First-principles data

According to r²SCAN, Ti6N5 (C2/m, monoclinic) has a volume of 10.3 Å³ per atom.